DFT results

| Crystal | Space group | Case | Method | Remark | Result |
|---|---|---|---|---|---|
| slab model of the orthorhombic Pca21 ZrO₂ (001) surface (free-standing, 2 cation layers) | - | polar axis c, with 1 × (OH⁻ added on the positive face and H⁺ added on the negative face) per 27 Å² cell | HSE06 on r²SCAN+rVV10 geometries | not checked against measurements | parent-crystal ΔE vs. bulk monoclinic (P21/c) 62.7 meV per cation |
| zinc-blende GaAs | F-43m | vacancy of Ga, charge -3 | DFT-r2SCAN | - | ⟨q_Bader⟩ over 4 As atoms at 2.2 Å from the defect centre -0.51 e; ⟨q_Bader⟩ over 12 Ga atoms at 3.9 Å from the defect centre 0.63 e |